gas-phase dissociative electron attachment e⁻ + BCl(OEt) → BCl + OEt⁻ by r2SCAN-D4//ωB97X-D3(BJ) (remark: not checked against measurements) => thermochemical threshold energy at 0 K 2.82 eV
electron-induced loss of a singly charged bromine cation from gas-phase CrOBr₃ leaving neutral CrOBr₂ and 2 free electrons by PBE0-D3(BJ)//ωB97X-D3(BJ) (remark: not checked against measurements) => thermochemical threshold energy at 0 K 13.38 eV
gas-phase dissociative ionization e⁻ + Bi(OMe)2 → Bi(OMe)⁺ + OCH3 + 2 e⁻ by ωB97M-V//ωB97X-D3(BJ) (remark: not checked against measurements) => thermochemical threshold energy at 0 K 9.78 eV
gas-phase dissociative ionization e⁻ + SiH2Me2 → SiHMe2 + H⁺ + 2 e⁻ by B2GP-PLYP-D3(BJ)//ωB97X-D3(BJ) (remark: not checked against measurements) => thermochemical threshold energy at 0 K 17.46 eV
dissociative electron ionisation of isolated IrO₂(OH)₂ (products: IrO₂(OH), OH⁺, 2 e⁻) by r2SCAN-D4//ωB97X-D3(BJ) (remark: not checked against measurements) => thermochemical threshold energy at 0 K 14.93 eV
loss of Cl⁻ from B(SiCl₃)Cl₂ on gas-phase electron attachment to leave neutral B(SiCl₃)Cl by CCSD(T)//ωB97X-D3(BJ) (remark: not checked against measurements) => thermochemical threshold energy at 0 K 1.52 eV
loss of Br⁻ from OsBr₂ on gas-phase electron attachment to leave neutral OsBr by r2SCAN-D4//ωB97X-D3(BJ) (remark: not checked against measurements; includes a large, rough spin-orbit shift) => thermochemical threshold energy at 0 K 0.10 eV
the gas-phase dissociative ionization e⁻ + Si(OMe)3(OtBu) → Si(OMe)3 + OtBu⁺ (rearranged) + 2 e⁻ by PBE0-D3(BJ)//ωB97X-D3(BJ) (remark: not checked against measurements) => thermochemical threshold energy at 0 K 11.04 eV
gas-phase dissociative ionization e⁻ + AcOnBu → CH3CH2CH2CH2OCO + CH3⁺ + 2 e⁻, parent molecule: butyl acetate by ωB97M-V//ωB97X-D3(BJ) => thermochemical threshold energy at 0 K 13.78 eV
gas-phase dissociative electron attachment e⁻ + GaMe(OEt) → GaMe + OEt⁻ by r2SCAN-D4//ωB97X-D3(BJ) (remark: not checked against measurements) => thermochemical threshold energy at 0 K 0.84 eV
dissociative electron ionisation of isolated Mo(CO) (products: Mo⁺, CO, 2 e⁻) by r2SCAN-D4//ωB97X-D3(BJ) (remark: not checked against measurements) => thermochemical threshold energy at 0 K 8.12 eV
NbCl₂⁺ formation from gas-phase NbCl₃ (e⁻ + NbCl₃ → NbCl₂⁺ + Cl + 2e⁻) by ωB97M-V//ωB97X-D3(BJ) (remark: not checked against measurements) => thermochemical threshold energy at 0 K 12.34 eV